DFT results

DFT (r2SCAN) predicts that an In atom (with a share of the trapped electrons; neighbours O at 2.18, 2.18, 2.22, 2.28 and 2.46 Å; nearest metal Zn at 2.89 Å; 3.85 Å from the defect) at interstitial H (charge -1; as a hydroxyl; nearest metals Ga at 2.3 Å, Zn at 2.4 Å, Zn at 2.7 Å, Ga at 2.8 Å and In at 2.9 Å) in a-InGaZnO4 at a low density of 5.53 g/cm³ (remark: such values missed their lab check, which had only other elements; a learned potential made the glass; metals trap two of the electrons, and in HSE06 such forms are almost never as stable as charge +1) has a ¹¹⁵In quadrupolar coupling constant C_Q of 202 MHz and an EFG asymmetry parameter η of 0.15. r2SCAN+rVV10 predicts that the reaction WF6 → WF5* + F* on a-Al2O3 with a surface OH coverage of 7.2 per nm² (1.11 nm² supercell) (remark: one patch of a glass that a learned potential made; other bonds change too; the saddle may be that of another motion; the slab has a lower form) has a Bader charge on the reacting Al atom in the transition state of 2.62 e, a Bader charge on the reacting O atom in the transition state of -1.15 e, a Bader charge on the reacting W atom in the transition state of 3.40 e and a Bader charge on the reacting F atom in the transition state of -0.87 e. hybrid DFT (HSE06) predicts that In-for-W substitution in a freestanding 2H-phase WSe2 monolayer (remark: such sites, shapes and spins missed their lab check) has a total spin magnetization for charge state -2 of 1 Bohr magnetons, a nearest-neighbour In–Se distance in charge state -2 of 2.63 angstrom and a Bader charge of In for the defect in charge state -2 of 1.25 e. DD-PBE0 on HSE06 geometries gives a vacancy of O next to a vacancy of O in alpha-quartz SiO2 (P3221) (charge -1, spin 1/2, about C2 symmetry, nucleus: O with 2 Si at 1.60 to 1.68 Å, 3.83 Å from the atom with the most spin, mean of 2 alike) a ¹⁷O hyperfine coupling (Axx + Ayy + Azz)/3 of -46.7 MHz, an anisotropic ¹⁷O hyperfine coupling constant b (A∥ = a + 2b) of -7.17 MHz, an eQV_zz/h at the ¹⁷O nucleus of -5.02 MHz and a local spin population from Voronoi analysis of 0.049 electrons. PBEsol ΔSCF on r2SCAN+rVV10 geometries gives an N atom (bonded to 2 C and Ta; one of 5 alike) of intact adsorbed Ta(NMe2)5 on hydroxylated monoclinic HfO2 (-111) facet with 2.3 terminal OH and 2.3 μ-OH groups per nm² (areal coverage of 0.76 per square nanometer) (remark: its lab check passed, but had no case like this; at best metastable, as a reacted form is lower) an EB(N 1s) (adsorbate-free surface E_vac = 0, calibrated to one experimental line) of 402.31 eV. RPBE at r2SCAN's lattice gives F on the O site in monoclinic O2Zr (charge state +1, 3-fold coordinated O site, C1 symmetry) an average distance between the defect F atom and 2 neighboring Zr atoms of 2.187 angstrom. harmonic transition-state theory on r2SCAN+rVV10//rev-vdW-DF2 predicts that the reaction SiBr2CH3* → SiBrCH3* + Br* on Si-terminated HfSi(210) (axes b < c < a) (remark: the same calculation in rev-vdW-DF2 missed its lab check on barriers) has a log10(kf/s⁻¹) at 200 °C of 11.8, a log10(kf/s⁻¹) at 300 °C of 12.0, a log10(kf/s⁻¹) at 400 °C of 12.1 and a log₁₀(k_−1/s⁻¹), reverse step, per site with θ = 1 for each reacting adsorbate, T = 300 °C of 9.8. r2SCAN-D4//ωB97X-D3(BJ) predicts that the gas-phase dissociative ionization e⁻ + (SiMeCl2)2 → CH3SiClSiCl2CH3⁺ (rearranged) + Cl + 2 e⁻ (parent molecule: 1,1,2,2-tetrachloro-1,2-dimethyldisilane) (remark: not checked against measurements) has an Eth (thermochemical, 0 K) of 11.45 eV. LAK on r2SCAN geometries gives an In atom (bonded to 6 O at 2.11 to 2.34 Å) in amorphous In-Ga-Zn oxide (In:Ga:Zn = 4:2:3) (defect-free, quenched sample 3) (remark: such values missed their lab check, which had only other elements; a learned potential made the glass) a ¹¹⁵In quadrupolar coupling constant C_Q of -226 MHz. rev-vdW-DF2 predicts that the elementary step CHCHCHCHCCH* → CHCHCHCCH* + CH* on θ-CuAl2(001) with Al termination (remark: not checked against measurements) has a ΔrE for separately adsorbed species of 0.01 eV. PBEsol ΔSCF on r2SCAN+rVV10 geometries gives a surface Si atom (bonded to 4 Ni and Si, and to O of the adsorbate; 0.2 Å above the adsorbate-free surface's top heavy atom) beside intact adsorbed N2O on clean NiSi(010) (Pnma setting, b the shortest axis) (areal coverage of 0.89 per square nanometer) (remark: its lab check passed, but had no case like this; the thin slab distorts; the surface is metastable, as it has a lower form; at best metastable, as a reacted form is lower; a bond of the surface opens) a Si 2p3/2 binding energy (referenced to the Fermi level, calibrated to one measured line) of 99.95 eV and a Si 2p3/2 chemical shift referenced to the substrate's own Si 2p3/2 line of 0.18 eV. rev-vdW-DF2 predicts that MoO adsorbed on the Mo(321) surface has a Bader net charge Q_ads of -0.81 e, a work function shift on adsorption at 1 adsorbate per 1.11 nm² of 0.05 eV and a highest harmonic vibrational frequency of the adsorbate of 495 cm-1. vdW-DF2 predicts that H2Se on θ = 0.25 ML O (hcp hollows, 2×2) on Ru(0001) (undissociated, 0.99 molecules/nm²) (remark: at best metastable, as a reacted form is lower in r2SCAN+rVV10) has a shortest Se_ads–Ru_surf bond distance of 2.68 angstrom. r2SCAN-D4/SMD//B3LYP-D4 predicts that the aqueous cleavage of the Si-Cl bond of SiCl(OH)2-Cl by water (helped by HF) (3 further explicit waters, etchant at 1 mol/L, associative path) (remark: this method missed its lab check; the change with temperature is unreliable) has a log10 of the reaction rate per bond in 1/s from the Eyring equation at 80 °C with 1 M etchant of 4.4. r2SCAN-D4//PBE0-D3(BJ) predicts that the gas-phase reaction SiH3(CH2SiMe3) → SiH3 + CH2SiMe3 has a reaction enthalpy for bond cleavage at 298 K of 339.0 kJ mol⁻¹. PBEsol on r2SCAN geometries gives copper interstitial in methylated silica glass (SiCOH) with two methyls per three silicon atoms (+1 charge state, average over supercells) (remark: not checked against measurements; the glass is a bond-switching model) an effective migration barrier over 10 Å, measured from the lowest site of 0.74 eV. rev-vdW-DF2 predicts that the surface reaction SiHN(CH3)2_ads → N(CH3)2_ads + SiH_ads on tetragonal WSi2(112), Si termination (remark: this method missed its lab check; the surface itself rearranges) has an activation barrier relative to the adsorbed reactant of 0.07 eV. r2SCAN+rVV10 gives polar orthorhombic Hf0.5Zr0.5O2 whose cation sites are 6.25% La and 3.12% Ti, with 1.56% of the O sites vacant to compensate (fully relaxed, single Zr15Hf14La2TiO63 SQS) an average effective coordination number of La of 6.6, a mean bond length of lanthanum atoms of 2.388 angstrom, an average effective coordination number of Hf of 6.6, a mean bond length of hafnium atoms of 2.126 angstrom, an average effective coordination number of Zr of 6.6 and a mean bond length of zirconium atoms of 2.146 angstrom. B2GP-PLYP-D3(BJ)//ωB97X-D3(BJ) predicts that the gas-phase dissociative ionization e⁻ + CFClBrI → CFBrI + Cl⁺ + 2 e⁻ (remark: this method's mean absolute error is over its lab check's limit) has an Eth (thermochemical, 0 K) of 15.95 eV. DFT (LDA) gives perovskite BaTiO3 with 1 Y_Ti and 1 Nb_Ti substitutions in 8 formula units (lowest-energy configuration found, zero stress, space group Cm, pseudocubic axes with a ≤ b ≤ c) (remark: not checked against measurements) a lattice parameter a of 3.995 angstrom, a unit cell parameter b of 3.995 angstrom, a lattice parameter c of 4.068 angstrom, a formula-unit volume of 64.92 Å³, an average M–X–M angle between connected octahedra of 172.1 ° and a largest cell-angle deviation Δθ_max from 90° of 0.2 °. HSE06-D3(BJ)//r2SCAN+rVV10 predicts that the etch step (*Si)SiHCl2 + HF(g) → *SiH + SiHCl2F(g) (HF breaking the last Si-Si back bond) on Si(111) with a single hydrogen atom chemisorbed on each first-layer silicon atom (1.15 nm² surface cell) (remark: its k-points omit Γ, so the gap may be too wide) has a calculated band gap of the thin slab before the reaction step, including surface states of 1.85 eV, a slab HOMO energy vs. vacuum before the reaction step of -5.60 eV, a position of the slab's lowest empty level prior to reaction, with the vacuum level set to zero of -3.74 eV, a calculated band gap of the thin slab at the transition state, including surface states of 1.86 eV, a calculated band gap Eg of the thin slab after reaction (surface states included, any gas-phase product removed) of 1.85 eV and a vacuum-referenced energy of the slab's highest occupied state after reaction and desorption of any volatile product of -5.27 eV. PBE0-D3(BJ) gives gaseous WCl5(NHtBu) a magnitude of the dipole moment of 5.35 D, an E_HOMO of -8.05 eV, a calculated HOMO-LUMO separation of 3.47 eV, an E_ZPE of 380.9 kJ mol⁻¹, a standard molar entropy S°_m(298 K) of 548 J/(mol K) and a calculated harmonic wavenumber of the strongest IR absorption band of 359 cm-1. HSE06 (partly with r2SCAN force constants) + T-matrix and Boltzmann transport gives Be on the Si site in beta-N4Si3 (No. 176) (charge state -2, free-carrier scattering neglected, defect concentration 1 × 10²⁰ cm⁻³, directionally averaged) (remark: the same calculation in r2SCAN missed its lab check on dopants that give free carriers; the defect's scattering is probably a little low; the change in the bonds probably reaches beyond the atoms calculated; this method makes the pure crystal's conductivity far too high; a defect's relative effect may be much too large) a drop in κ_lat at T = 300 K of 22 %. r2SCAN+rVV10 gives the reaction H(g) + Cl* → HCl(g) (abstraction by a radical) at a surface C atom on otherwise H-covered 4H-SiC(000-1) (a neighbouring C bears H, 0.98 nm² cell) (remark: not checked against measurements) an E_ads before reaction (negative = bound) of -0.04 eV, a reaction energy from separated reactants to separated products of -0.94 eV, a pre-desorption reaction energy, from separated reactants to adsorbed products of -1.12 eV and a ΔE_des of the gaseous product of 0.18 eV. ωB97M-V//ωB97X-D3(BJ) predicts that gaseous W(O)H⁻ (triplet, anion of: hydridooxotungsten) (remark: the singlet is spin-contaminated, so the true gap is probably about twice this) has a singlet–triplet splitting ΔEST (singlet minus triplet, no ZPE) of 0.31 eV. RPBE//rev-vdW-DF2 gives the reaction Ti(CH3CH(CH3)O)4(NH)* → Ti(CH3CH(CH3)OH)(CH3CH(CH3)O)3N* on N/Ti-terminated TiN(100) an activation barrier relative to the adsorbed reactant of 1.29 eV. DFT (r2SCAN) predicts that N_O in amorphous In-Ga-Zn-O (In:Ga:Zn = 2:1:3) (on the O site with neighbors In (2.05 Å), Zn (2.16 Å), In (2.28 Å) and In (2.29 Å) in the pristine host) (remark: a learned potential made the glass; not checked against measurements, and a related check on crystals missed; a single hole may be bound too weakly; one site in one model) has an effective correlation energy U_eff of 0.03 eV. PBE0-D3(BJ) on r2SCAN+rVV10 geometries gives the reaction Si-H + HF → Si-F + H2 of one molecule with one Si-H bond in amorphous silicon nitride with 20 at.% incorporated H (SiN:H, simulated as Si44N62H26) (one 1.47 Å bond sampled as typical, leaving H initially bonded to 1 Si, attacked Si lying 1.47 Å from its H neighbour and 1.72, 1.75 and 1.85 Å from its three N neighbours) (remark: barely checked against measurements; the glass is a bond-switching model; other bonds change too; probably about 0.2 eV too low, to judge by coupled cluster on molecules) an ETS − E(lowest state of the molecule beside the bond) of 1.52 eV. r2SCAN+rVV10 predicts that the reaction Na-O + H2O → Na-OH + H-O of one molecule with one Na-O bond in Na2Si2O5 with an amorphous structure (at a representative 2.33 Å Na–O bond, with the attacked Na coordinated by 5 O, and the leaving O by 1 Si and 3 Na at 94°, 101° and 113° to that bond) (remark: this method missed its lab check on reaction energies; a learned potential made the glass; other bonds change too; the search is unsure in glasses with a metal; the attacked bond doesn't fully break) has a reaction free energy ΔG (T = 25 °C, p = 1 bar for each gas) of 0.95 eV, a reaction free energy ΔG (T = 400 °C, p = 1 bar for each gas) of 1.57 eV and a reaction free energy ΔG (T = 900 °C, p = 1 bar for each gas) of 2.35 eV. DFT-PBEsol predicts that perovskite SrTiO3 with 1 Ba for Sr in 4 formula units ((110) film at +2% biaxial strain, space group Pm, pseudocubic axes a ≤ b) (remark: the same calculation in PBEsol on the r2SCAN+rVV10 structure missed its lab check; for one orientation of the dopants) has an electronic contribution to the permittivity along a of 5.95, a relative permittivity at optical frequencies for E ∥ b of 5.95 and an optical dielectric constant along the c axis of 5.65. r2SCAN+rVV10 predicts that wurtzite-structure GaN with 2.08% of its cation sites occupied by B (zero pressure, single Ga47BN48 SQS realization, uniform (no nucleation or domain walls) switching through the layered hexagonal structure) has a saddle-point volume per cation site of 22.19 Å³, a c/a ratio at the saddle point of 1.457 and a calculated electronic band gap (at the transition state) of 2.00 eV. r2SCAN+rVV10 predicts that a cubic MgO (110) slab model (rock salt, Fm-3m, 10 cation layers, no substrate) (under -2% biaxial strain, clean surfaces) (remark: not checked against measurements) has a cation interlayer distance d_1,2, counted from the surface and averaged over the two sides of the slab of 1.316 angstrom, a cation interlayer distance d_2,3, counted from the surface and averaged over the two sides of the slab of 1.575 angstrom, a cation interlayer distance d_3,4, counted from the surface and averaged over the two sides of the slab of 1.464 angstrom, a cation interlayer distance d_4,5, counted from the surface and averaged over the two sides of the slab of 1.506 angstrom and a cation interlayer distance d_5,6, counted from the surface and averaged over the two sides of the slab of 1.485 angstrom.